Calculated properties

Within DFT-PBEsol, the band of the bend of SiH bonded to three Si (4 modes per cell) at the reacting site before the step Si-H* + HfI4 → Si-HfI3* + HI on hydrogen-terminated silicon (100)-(2×1) with one hydrogen atom at each end of every dimer (A_cell = 1.2 nm²) is found to have an ω_harm (intensity-weighted mean) of 583 cm⁻¹. The band of the Si-O stretch of OH bonded to Si (mixed with the motion of the slab's own bonds; 3 modes per cell) at the reacting site before the step O-H* + SiH3(NiPr2) → O-SiH3* + HNiPr2 on amorphous SiO2 with 4.1 OH/nm² (A_cell = 1.5 nm²) was studied in rev-vdW-DF2 (remark: such values missed their lab check in r2SCAN+rVV10; one small patch, and a learned potential made the glass), where its ω_harm (intensity-weighted mean) equals 935 cm⁻¹.